Simulation summary

tetragonal P4mm BaTiO3(001) ferroelectric capacitor with Pt(001) electrodes under short-circuit boundary conditions, 17 cation planes, BaO-terminated, fcc Pt strained to the film, abrupt single-domain model, with Sr in place of all the outermost cations at the top interface | r2SCAN+rVV10 (remark: not checked against measurements; such voltages were far off in lab checks, mostly with the wrong sign) | built-in voltage (top electron barrier minus bottom, at zero displacement field): -0.19 V
zero-bias MIM junction of FE Hf0.5Zr0.5O2(111) (Pca2_1) with Ru(0001) on both sides, 6 cation planes thick, ordered alloy, hcp Ru strained to fit the film, abrupt single-domain model, polarization counted from cubic fluorite, with Mo in place of all the outermost cations and 1 O added for each outermost cation at its top interface | r2SCAN+rVV10 (remark: not checked against measurements; rough, as the potential in the film isn't linear; such voltages were far off in lab checks, mostly with the wrong sign) | built-in voltage (top electron barrier minus bottom, at zero displacement field): 0.37 V